| crystal | system | theory | remark | result |
|---|---|---|---|---|
| substrate-free HfO<sub>2</sub> film 6 cation layers thick, cut parallel to the (100) plane of the antipolar Pbca crystal | reference cell for hkl: 10.0 × 5.2 × 5.0 Å, O → NH substitutions per face: 1 per 26 Å² | r2SCAN+rVV10 | not checked against measurements | surface energy σ (mean of both faces, relative to the crystal and free NH3 and H2O at 0 K) 3.1 J/m^2; energy above the monoclinic bulk (space group P21/c), with NH<sub>3</sub> and H<sub>2</sub>O referenced to the free molecules at 0 K 864.5 meV per cation; E<sub>rel</sub> of the parent crystal (reference: bulk monoclinic P21/c) 24.0 meV per cation; energy of reaction of the bare film with NH<sub>3</sub> to release H<sub>2</sub>O, per O replaced by NH (exothermic if negative) 1.153 eV |
| substrate-free ZrO<sub>2</sub> film 6 cation layers thick, cut parallel to the (100) plane of the antipolar Pbca crystal | indices referred to a 10.1 × 5.3 × 5.1 Å cell, 1 O adsorbed as peroxide per 27 Å² surface cell on each side | one-shot HSE06 on r2SCAN+rVV10 orbitals and geometries | not checked against measurements | surface energy σ (mean of both faces, relative to the crystal and free O2 at 0 K) 1.9 J/m^2; total energy referenced to the bulk monoclinic (P21/c) crystal and isolated O<sub>2</sub> molecules at T = 0 K 589.2 meV per cation; E<sub>rel</sub> of the parent crystal (reference: bulk monoclinic P21/c) 54.5 meV per cation; adsorption energy per O atom as peroxide, relative to the bare film and O<sub>2</sub> (negative if favorable) 0.277 eV; ionisation energy minus that of the adsorbate-free film (taken from the bulk valence band edge, mean of both sides) 0.05 eV |
| a free-standing (001) film of 6 cation layers cut from monoclinic (P21/c) Hf0.5Zr0.5O2 | Hf and Zr in alternate planes, with 2 × (O added as a peroxide) on each face per 27 Å² cell | r2SCAN+rVV10 | not checked against measurements | surface energy σ (mean of both faces, relative to the crystal and free O2 at 0 K) 2.2 J/m^2; total energy referenced to the bulk monoclinic (P21/c) crystal and isolated O<sub>2</sub> molecules at T = 0 K 607.9 meV per cation; E<sub>rel</sub> of the parent crystal (reference: bulk monoclinic P21/c) 0.4 meV per cation; adsorption energy per O atom as peroxide, relative to the bare film and O<sub>2</sub> (negative if favorable) 0.225 eV; magnitude of the vacuum-level step across the film 0.03 eV; ionisation energy minus that of the adsorbate-free film (taken from the bulk valence band edge, mean of both sides) 1.15 eV |